Computed values

| Compound | Case | Functional | Remark | Result |
|---|---|---|---|---|
| bare W(110) | reaction Hf(NEtMe)4 → C12H31HfN4* + H* (by C-H scission; Hf(NEtMe)4 = tetrakis(ethylmethylamido)hafnium) at a full inhibitor layer of acetylacetone (enol) (bound by Hacac → C5H7O2* + ½ H2; 2.7 per nm²), less one molecule per cell,, 1.48 nm² cell | r2SCAN+rVV10 | an unconfirmed saddle | TS bond length of the reacting C–H pair 1.54 Å; TS bond length of the reacting H–W pair 1.85 Å; TS bond length of the reacting C–W pair 2.34 Å |
| bare Ru(0001) surface | reaction Ru(chd)(CO)3 → C9H7O3Ru* + H* (by C-H scission; Ru(chd)(CO)3 = tricarbonyl(1,3-cyclohexadiene)ruthenium) at a full inhibitor layer of ethanol (bound by EtOH → C2H5O* + ½ H2; 5.7 per nm²), 1.57 nm² cell | r2SCAN+rVV10 | an unconfirmed saddle; the inhibitors move aside, over an unknown barrier | TS bond length of the reacting C–H pair 1.84 Å; TS bond length of the reacting H–Ru pair 1.95 Å; TS bond length of the reacting C–Ru pair 3.34 Å |
| bare Cu(111) surface | reaction Ru(EtCp)2 → C14H17Ru* + H* (by C-H scission; Ru(EtCp)2 = bis(ethylcyclopentadienyl)ruthenium) at a full inhibitor layer of hexafluoroacetylacetone (enol) (bound by Hhfac → C5HO2F6* + ½ H2; 2.7 per nm²), less one molecule per cell,, 1.48 nm² cell | r2SCAN+rVV10 | an unconfirmed saddle; the inhibitors move aside, over an unknown barrier | TS bond length of the reacting C–H pair 1.71 Å; TS bond length of the reacting H–Cu pair 1.59 Å; TS bond length of the reacting C–Cu pair 2.42 Å |
| bare Co(0001) surface | reaction Hf(NMe2)4 → C8H23HfN4* + H* (by C-H scission; Hf(NMe2)4 = tetrakis(dimethylamido)hafnium) at a full inhibitor layer of ethanol (bound by EtOH → C2H5O* + ½ H2; 5.4 per nm²), 1.47 nm² cell | r2SCAN+rVV10 | an unconfirmed saddle; the inhibitors move aside, over an unknown barrier | TS bond length of the reacting C–H pair 1.71 Å; TS bond length of the reacting H–Co pair 1.59 Å; TS bond length of the reacting C–Co pair 2.29 Å |
| bare Mo(110) surface | reaction MoO2(acac)2 → C10H13MoO6* + H* (by C-H scission; MoO2(acac)2 = bis(acetylacetonato)dioxomolybdenum) at a full inhibitor layer of bis(dimethylamino)dimethylsilane (bound by SiMe2(NMe2)2 → SiC6H17N2* + ½ H2; 2.0 per nm²), 1.54 nm² cell | r2SCAN+rVV10 | the inhibitors move aside, over an unknown barrier | TS bond length of the reacting C–H pair 1.54 Å; TS bond length of the reacting H–Mo pair 1.89 Å; TS bond length of the reacting C–Mo pair 2.63 Å |